First-principles data

| compound | method | remark | result | experiment |
|---|---|---|---|---|
| face-centered cubic platinum | r²SCAN | - | direction-averaged Drude plasma frequency 8.635 eV; directionally averaged resistivity–mean free path product 3.671 10⁻¹⁶ Ω m² | plasma energy = 6.6 eV (300 K, infrared Drude fit) |
| bcc strontium | GGA-PBEsol | doubtful | direction-averaged Drude plasma frequency 2.586 eV | - |